Crystal, Symmetry, System, Theory, Remark, Result
CaSnI4, #12, -, r2SCAN+rVV10, -, lowest zone-centre optic mode frequency (negative when imaginary) 33.90 cm-1
SrMgZn4, #191, -, PET-MAD-S 1.6 (machine-learned potential), without LO-TO splitting, top zone-centre optical mode 245 cm-1
LaCa, #166, -, r2SCAN+D3(BJ), -, formation energy from the elements 0.09 eV per atom
GaNbO4 (gallium niobate), #12, -, HSE06, -, calculated min. direct gap 5.426 eV
Mn2NiPt9, P-3m1, +1.6% biaxial strain in the (0001) plane, PBEsol, -, average volume per atom 14.6 Å³/atom
MgAuZn, #6, -, PET-MAD-S 1.6 (machine-learned potential), -, G_VRH 22.72 GPa; Young's modulus E in the Hill approximation 62.47 GPa; Poisson's ratio (Voigt–Reuss–Hill average) 0.375; polycrystalline longitudinal sound velocity 3.444 km s⁻¹; transverse acoustic velocity vT in polycrystalline form 1.542 km s⁻¹; θD from elastic constants 203.0 K
NaFeO6Br, #149, -, LDA+U, -, average electron effective mass 2.41 mₑ
Cd3Be2SeTe4, #119, -, r2SCAN+rVV10, -, average electron effective mass 0.14 mₑ